Simulation summary

formula	symmetry	method	heat of formation [eV atom⁻¹]
Ta5Ru3	Im-3m	DFT (r2SCAN)	-0.4